Calculated properties

formula & system & theory & remark & result \\
\hline
gaseous BF(NH3) & name: amminefluoroboron & G0W0@ωB97X-D3(BJ)//ωB97X-D3(BJ) & not checked against measurements & EB of occupied level 5 (numbered from the HOMO, degenerate levels grouped) 20.4 eV; EB of occupied level 6 (numbered from the HOMO, degenerate levels grouped) 27.9 eV; EB of occupied level 7 (numbered from the HOMO, degenerate levels grouped) 39.4 eV \\
gaseous GeHBr & name: bromogermylene & G0W0@ωB97X-D3(BJ)//ωB97X-D3(BJ) & not checked against measurements & EB of occupied level 5 (numbered from the HOMO, degenerate levels grouped) 24.1 eV \\